Computed values

| compound | system | method | remark | thermochemical threshold energy at 0 K [eV] |
|---|---|---|---|---|
| electron-induced heterolytic dissociation MoH(CO)₃ → MoH(CO)₂⁻ + CO⁺ in the gas phase | - | PBE0-D3(BJ)//ωB97X-D3(BJ) | not checked against measurements; a ground state's spin is unsure | 14.01 |
| gas-phase formation of the bare Fe⁺ ion via e⁻ + Fe(C₆H₆) → Fe⁺ + C₆H₆ + 2e⁻ | - | r²SCAN-D4//ωB97X-D3(BJ) | not checked against measurements; a ground state's spin is unsure | 8.95 |
| the gas-phase dissociative ionization e⁻ + (CH2SiH3)2 → SiH3CH2CH2SiH2 + H⁺ + 2 e⁻ | parent molecule: 1,4-disilabutane | PBE0-D3(BJ)//ωB97X-D3(BJ) | not checked against measurements | 17.35 |
| gas-phase dissociative ionization e⁻ + MnCp(NH2) → MnCp⁺ + NH2 + 2 e⁻ | - | ωB97M-V//ωB97X-D3(BJ) | not checked against measurements | 10.00 |
| gas-phase dissociative ionization e⁻ + RhCp(C4H6) → Rh(C4H6) + Cp⁺ + 2 e⁻ | ligand: butadiene | PBE0-D3(BJ)//ωB97X-D3(BJ) | not checked against measurements | 12.57 |
| dissociative electron attachment to gas-phase CoOCl yielding CoCl⁻ + O | - | PBE0-D3(BJ)//ωB97X-D3(BJ) | not checked against measurements | 2.69 |
| gas-phase reaction e + MnOF₂ → MnOF + F⁺ + 2e | - | CCSD(T)//ωB97X-D3(BJ) | not checked against measurements; some of this molecule's thresholds have a large triples correction; spin-contaminated | 21.59 |
| the gas-phase ion-pair formation e⁻ + NiPr2 → CH3CHNCH(CH3)2⁺ + CH3⁻ + e⁻ | parent molecule: diisopropylaminyl radical | PBE0-D3(BJ)//ωB97X-D3(BJ) | not checked against measurements | 9.23 |
| gas-phase dissociative electron attachment e⁻ + GaMe2(SiCl3) → GaMe(SiCl3)⁻ + CH3 | - | ωB97M-V//ωB97X-D3(BJ) | not checked against measurements | 0.82 |
| electron-impact ion-pair formation from gas-phase CFClI₂ giving CFClI⁺ and I⁻ | - | ωB97M-V//ωB97X-D3(BJ) | not checked against measurements | 6.70 |
| gas-phase dissociative ionization e⁻ + SiF2(NHtBu) → SiF(NHtBu)⁺ + F + 2 e⁻ | - | r²SCAN-D4//ωB97X-D3(BJ) | not checked against measurements | 13.16 |
| gas-phase dissociative electron attachment e⁻ + Mo(NtBu)(OH)2 → Mo(NtBu)(OH)⁻ + OH | - | ωB97M-V//ωB97X-D3(BJ) | not checked against measurements; a ground state's spin is unsure | 3.30 |